First-principles data

[HSE06 (partly with r2SCAN force constants) + T-matrix and Boltzmann transport] 3C-carborundum (F-43m, #216), calcium on the silicon site (Ca(Si)), net charge -1, 1 unpaired e⁻, 1E20 defects/cc, free-carrier scattering omitted (remark: the same calculation in r2SCAN missed its lab check on dopants that give free carriers; the defect's scattering is probably a little low; leaves out scattering by the defect's spin or reorientation; may not be converged in the phonon mesh; from a small supercell, whose images affect the defect strongly): lattice thermal conductivity at 200 K = 311 W/(m K), lattice thermal conductivity at 400 K = 177 W/(m K), lattice thermal conductivity at 600 K = 127 W/(m K)